{"compound": "Zn4SeS2Te", "space_group": "I-4, no. 82", "method": "DFT (LDA)", "remark": "doubtful: it includes the strain energy of another functional's geometry", "enthalpy of mixing ΔH_mix from the I-42m end members Zn4Se3Te and Zn4S3Te [meV atom⁻¹]": -2.079}